DFT results

formula  space group  system  experiment  functional  surface energy [J/m2]
rock-salt SrTe  -  (110) facet, 9.5-Å-thick slab  -  WC  0.68
In3P2As  Imm2  (100) surface, 6.3 Å film  -  CHGNet 0.3.0 (machine-learned potential)  0.19
Pd4Se  P-421c  (001) surface, 8.5 Å film  -  DFT (r2SCAN)  1.27
α-Zr  P63/mmc  (0001) facet, 15.4-Å-thick slab  Zr (α (hcp), P63/mmc): mean surface energy = 1.9 J/m²  DFT (PBEsol)  1.77